First-principles data

gaseous Sb(OMe)2, name: dimethoxoantimony by binary-encounter-Bethe (BEB) theory on G0W0 levels//ωB97X-D3(BJ) (remark: not checked against measurements) → electron-impact ionisation rate coefficient for Maxwellian electrons at kT = 2 eV 5.7e-16 m³/s, electron-impact ionisation rate coefficient for Maxwellian electrons at kT = 3 eV 3.7e-15 m³/s, electron-impact ionisation rate coefficient for Maxwellian electrons at kT = 5 eV 2.1e-14 m³/s, electron-impact ionisation rate coefficient for Maxwellian electrons at kT = 10 eV 1e-13 m³/s
AlTi2N (P63/mmc), cleavage fracture on (10-10) planes, MAX-phase structure, a corrugated cut whose sides interlock by 0.86 Å, with Al outermost on both sides by r2SCAN (remark: this cut was chosen for its relaxed work, and a flat one may break fewer bonds) → rigid decohesion energy at an opening of 1.05 Å 2.500 J/m², rigid decohesion energy at an opening of 1.4 Å 3.025 J/m², rigid decohesion energy at an opening of 1.9 Å 3.424 J/m², rigid decohesion energy at an opening of 2.6 Å 3.711 J/m², rigid decohesion energy at an opening of 3.6 Å 3.915 J/m², energy per unit area to pull the two halves far apart without relaxation 4.043 J/m²
dangling bond on an N atom bonded to two Si and one Ga, near Si3N4/polar-Al0.25Ga0.75N interfaces, 1.3 Å into amorphous Si3N4 from interface 1 (metal-polar Al0.25Ga0.75N(0001)/Si3N4) by HSE06 (remark: one site in one model; the carrier is trapped on other atoms nearby; involves a charge at which the stack's own anions bond to each other; this method missed its lab check; includes rebonding) → 1D configuration coordinate offset ΔQ, charge states +1/0 4.5 amu^½ Å
initially bare Cu(111), after adding 9.1 Cl per nm², one impact of a neutral 15 eV Ar atom, incident along the normal, aimed at a point 0.1 Å from the middle of the widest gap between the top atoms, on a line that passes 0.09 Å from Cu 0.5 Å below the top and 1.39 Å from Cu 2.5 Å below the top, slab at 0 K by r2SCAN molecular dynamics (remark: the adsorbed layer starts crowded, so much of this may come from its strain's release; one trajectory, not a mean) → final kinetic energy of the remaining atoms after 193 fs 4.53 eV, ΔPE at the last time step (193 fs) 4.99 eV, energy lost to the surrounding solid (modeled as damping) by the end of the simulation at 193 fs 3.11 eV